{"compound": "bare Cu(111)", "system": "dimethylbis(methylcyclopentadienyl)hafnium adsorbed, 1.48 nm² cell", "method": "optB88-vdW//r2SCAN+rVV10", "remark": "not checked against measurements", "molecular adsorption energy (negative if bound) [eV]": -1.02}